First-principles data

We ran HSE12 on Co3SiAl2 [P4/mmm] (remark: doubtful) and found that its elastic constant C44 is 123.3 GPa, its Poisson's ratio (Hill average) is 0.199, its longitudinal speed of sound in a polycrystal is 6.771 km/s, its transverse speed of sound in a polycrystal is 4.153 km/s and its elastic Debye temperature is 611.3 K.
When cubic NaAg3ZrSe4 [P-43m] (under biaxial strain of -2% in the (111) plane) is calculated with PET-OMAD-S (machine-learned potential), the volume is 26.5 Å³ per atom.
We ran PBEsol on tetragonal MgSc2Hf [P4/mmm] and found that its volume is 22.6 Å³ per atom.
We ran r²SCAN on trigonal AlB5N6 [P3m1] and found that its computed smallest direct gap is 5.414 eV.
We ran SG4 on tetragonal Ca3AlN3 [P4/mmm] (ε_[001] = +2%, uniaxial) and found that its volume is 16.0 Å³ per atom.
When baddeleyite-type TaNO (under biaxial strain of +2% in the (001) plane) is calculated with r²SCAN, the energy relative to the unstrained cell is 14.51 meV/atom and the mean in-plane stress, positive in tension is 10.55 GPa.
We ran LDA on CaMgAgGa [F-43m] and found that its formation energy is -0.33 eV per atom.
When monoclinic Sr2ZnCd3Sn2Si2 [C2] is calculated with HSE06, the computed band gap is 0.00 eV.
When rhombohedral ordered Mg0.8Zn0.2O [R-3m] (under biaxial strain of +1.6% in the (0001) plane) is calculated with HSE06, the computed smallest direct gap is 5.163 eV.
When trigonal NiPtSn2 [P-3m1] is calculated with r²SCAN, the formation energy is -0.43 eV per atom.
We ran SevenNet-0 (machine-learned potential) on monoclinic B4N2AsP [Pm] (remark: doubtful: it relaxed to a cell whose proportions differ from the given one's by over 8%) and found that its lowest optical phonon at the zone centre (negative if imaginary) is 195.4 cm⁻¹.
We ran rev-vdW-DF2 on ZrPb [Cmcm] and found that its volume is 24.7 Å³ per atom.
When rhombohedral ordered InP0.75Sb0.25 [R3m] is calculated with r²SCAN, the volume is 28.0 Å³ per atom.
When quaternary Heusler MnCoNiSn is calculated with HSE06, the lowest optical phonon at the zone centre (negative if imaginary) is 188.8 cm⁻¹.
When monoclinic In2PbGeTe2 [Cm] (under biaxial strain of +2% in the (001) plane) is calculated with LDA, the energy relative to the unstrained cell is 5.705 meV/atom and the mean in-plane stress, positive in tension is 1.305 GPa.
We ran rev-vdW-DF2 on GaAsSiSe [P3m1] (remark: doubtful) and found that its mean electron effective mass is 0.24 electron masses.
We ran Stillinger-Weber (force field) on trigonal Hg3Se2Te [P3m1] and found that its lowest optical phonon at the zone centre (negative if imaginary) is 20.10 cm⁻¹.
We ran HSE06 on tetragonal ordered Cd0.6Hg0.4S [I-4m2] and found that its computed smallest direct gap is 1.279 eV.
When β-cristobalite SiO2 [I-42d] (under biaxial strain of +1.5% in the (110) plane) is calculated with PBEsol, the lowest optical phonon at the zone centre (negative if imaginary) is 117.6 cm⁻¹.
We ran GW (G0W0 from HSE06) on NaBiSSe [R3m] and found that its computed band gap is 2.19 eV.
We ran vdW-DF-cx on tetragonal Mg2LaAg2 [I4/mmm] and found that its density of states within about 0.2 eV of the Fermi level is 0.698 states/eV per atom.
We ran MN12-SX on rhombohedral CuSiAsS [R3m] and found that its computed smallest direct gap is 1.364 eV.
When trigonal BaPtSeO6 [P312] (fixed BaPtTeO6 cell) is calculated with WC, the computed band gap is 1.58 eV.
When trigonal Nb4V2C3 [P31m] is calculated with SCAN, the volume is 13.1 Å³ per atom.
We ran AM05 on tetragonal Nb3CrMo4 [P4/mmm] and found that its density of states within about 0.2 eV of the Fermi level is 0.573 states/eV per atom.
We ran r²SCAN on hexagonal MgCu5 [P6/mmm] and found that its resistivity times mean free path, ρλ (along c) is 7.906 10⁻¹⁶ Ω m².
When rhombohedral ordered Ge0.8Sn0.2Te [R-3m] is calculated with LDA (VWN), the computed band gap is 0.23 eV.
We ran r²SCAN on cubic WO2 [Fm-3m] (under biaxial strain of +0.5% in the (001) plane) and found that its lowest optical phonon at the zone centre (negative if imaginary) is -243.2 cm⁻¹.
When tetragonal Ir4PdAuZn6 [I4/mmm] (ε_[001] = +2%, uniaxial) is calculated with r²SCAN, the lowest optical phonon at the zone centre (negative if imaginary) is 68.36 cm⁻¹.
When monoclinic In2SrCl2Br2 [C2/m] is calculated with rVV10, the volume is 33.3 Å³ per atom.
We ran LDA on hexagonal Mg3Y3ZnSi2 [P-62m] and found that its computed band gap is 0.00 eV.
When cubic NbPt3 [Pm-3m] is calculated with PBEsol, the density of states within about 0.2 eV of the Fermi level is 1.340 states/eV per atom and the mean Fermi velocity is 2.407 10⁵ m/s.